DFT results

Task: estimate the LDA result for Pb2GeI6 (R-3m).
Answer: me* 0.37 m0

Q: What does MACE-MPA-0 (machine-learned potential) give for magnesium titanate (MgTiO3) (R-3) (R-3 order with 62% unlike pairs)?
A: The ΔE relative to the R-3 ordered structure (25% unlike pairs) is 100.1 meV atom⁻¹.

Q: What does evGW@r²SCAN give for Mo3WO12 (Cm) (+3% biaxial strain in the (001) plane)?
A: The computed minimum direct energy gap is 4.308 eV.

Task: estimate the PBEsol result for TaWMo2C4 (P3m1) (at 3 GPa).
Answer: mean atomic volume 10.4 Å^3/atom